Computed values

MnPuI₆ (P3̄1m) / r2SCAN+U+rVV10 / mean Bader basin volume (Mn) 13.4 Å³ / mean Bader basin volume (Pu) 20.8 Å³ / mean Bader basin volume (I) 47.8 Å³
RbKNpBr6 (P-31c) / r2SCAN+U / calculated least direct gap 2.09 eV / calculated band gap with spin-orbit coupling 1.98 eV
V₂Co₃Ga₂ (R3̄m) / r2SCAN meta-GGA / permittivity at 633 nm (ε1) 22 / permittivity at 633 nm (ε2) 25
Pd₂PtZn₄ (Cmmm) / r2SCAN meta-GGA (remark: metallic, and in good metals electrons carry most of the heat) / bulk over shear modulus 3.25 / longitudinal sound speed 4.37 km/s / transverse sound speed 2.04 km/s / mean sound speed 2.30 km/s / Debye temperature 276 K / minimum lattice thermal conductivity 0.76 W/(m K)
MnAu₃ (Pmmn) / r2SCAN meta-GGA / bulk modulus 136 GPa
Ba₂RhAgGa (P4/nmm) / r2SCAN meta-GGA / states at the Fermi level per eV per atom of its element (Ba 5d) 0.63 / states at the Fermi level per eV per atom of its element (Rh 4d) 0.25 / states at the Fermi level per eV per atom of its element (Ag 4d) 0.016 / states at the Fermi level per eV per atom of its element (Ga 4s) 0.059 / states at the Fermi level per eV per atom of its element (Ga 4p) 0.34
6H-ZnS / r2SCAN with spin–orbit coupling / valence spin splitting 0.00 meV / conduction spin splitting 0.00 meV
Ni (R3̄m) / HSE06 hybrid DFT / calculated band gap 0.00 eV [lab value: Ni (phase not stated): band gap = 0 eV (a metal, no gap)]